Simulation summary

A neutral Se_{S} center (site 2 of 4) in a sheet of Hf5S8Se2 (30-atom supercell) was studied in HSE06, where its ionization energy equals 6.67 eV.
the monoclinic CaSe2O5 (001) surface (#15) (13.4-Å-thick slab) was studied in r2SCAN, where its ionization energy equals 6.77 eV.